Computed values

Crystal	Case	Theory	Remark	¹⁷O QCC (C_Q) [MHz]
amorphous InGaZnO4 of low density (5.24 g/cm³)	O atom (bonded to 2 In and 2 Zn; 3.38 Å from the defect) at an O vacancy (charge 0; the missing O was bonded to 2 In and 1 Zn; nearest metals In at 1.8 Å, Zn at 2.1 Å, In at 2.5 Å, Ga at 3.1 Å and Ga at 3.6 Å)	HSE06 on r2SCAN geometries	such values missed their lab check; a learned potential made the glass; the sign means little, as η is near 1	-2.18